MS-B86bl gives the point defect v_{Ti}× (site 4 of 5) in Ti₅V₃C₄ (Cm) (36-atom simulation cell) a D(E) averaged from about 0.4 eV below to about 0.4 eV above EF of 0.723 states/eV per atom.
r²SCAN predicts that SrMo4W2S8 (P-1) (remark: doubtful: the cells may differ in a second way, such as a distortion that only some of them made, so their differences needn't come from the stated change) has an average nearest-neighbor distance ⟨dNN⟩ of 2.443 Å, an a of 6.592 Å, a cell parameter along the b axis of 6.603 Å, a cell parameter along the c axis of 6.688 Å, an average nearest-neighbor distance around Mo (CN = 9) of 2.580 Å and an average nearest-neighbor distance around W (CN = 9) of 2.561 Å.
r2SCAN+D4 predicts that GaAlBN3 (P21) has a calculated widest gap in the density of states around EF of 4.696 eV and a calculated energy gap between occupied and unoccupied states of 4.696 eV.
PBEsol gives the (100) surface of NaLi2CrO4 (I-42m) (12.5 Å film) a D(E) averaged from about 0.2 eV below to about 0.2 eV above EF of 0.469 states/eV per atom, a degree of spin polarisation around EF of 99.99 % and a largest on-site spin moment of 0.927 μ_B.
r²SCAN gives Zr₂B (R3m) a ΔEf of -0.49 eV atom⁻¹.
MS-PBEl gives the point defect Hᵢ× in Ti₂NbSi₆ (C222) (36-atom simulation cell) a D(E) averaged from about 0.4 eV below to about 0.4 eV above EF of 0.286 states/eV per atom.
r²SCAN gives Ti substituting for Zr in SrLa2ZrO6 (R3) (1 in 4) a calculated widest gap in the density of states around EF of 4.018 eV and a calculated energy gap between occupied and unoccupied states of 4.018 eV.
HSE06 gives the (10-10) surface plane of GaAl₂N₃ (P31m) (t_film = 4.7 Å) an E_vac − E_CBM of 3.16 eV.
EV93 predicts that the (001) surface plane of ordered Ge₀.₂₅Si₀.₇₅ (Pmmn) (16.4 Å slab, dangling bonds saturated with H) has a valence band maximum below the vacuum level of 4.58 eV.
PBEsol predicts that BaSr₂Zn₃O₆ (C2) has a ⟨ε∞⟩ of 4.099 and an isotropically averaged refractive index n(λ → ∞) of 2.025.
HSE06 predicts that the (010) surface plane of ordered CdS₀.₇₅Se₀.₂₅ (C2/m) (t_film = 7.7 Å) (remark: doubtful: it includes the strain energy of another functional's geometry) has a surface energy of 0.54 J m⁻².
PBEsol predicts that the (100) surface plane of HfPd₂Cu (Pmmn) (t_film = 4.5 Å) has a work function Φ of 4.68 eV.
PBEsol predicts that the (10-10) surface plane of Nb₂ZnAl₃ (P6₃/mmc) (t_film = 13.3 Å) has a work function Φ of 4.24 eV.
HSE06 gives the (10-10) surface plane of Pb₂SnS₂Te (P-3m1) (t_film = 3.7 Å) (remark: doubtful: the cell's symmetry or starting geometry may have kept it from a lower structure) an E_vac − E_CBM of 3.51 eV.
r²SCAN predicts that the (010) surface plane of InTeS (Cmcm) (t_film = 13.8 Å) has a D(E) averaged from about 0.2 eV below to about 0.2 eV above EF of 0.658 states/eV per atom.
r²SCAN predicts that Ni₃Sn (Pmmn) has a ΔEf of -0.14 eV atom⁻¹. Measurements on Ni3Sn (MgCd3 type, P63/mmc) find a formation enthalpy of -24.6 kcal/mol (298 K).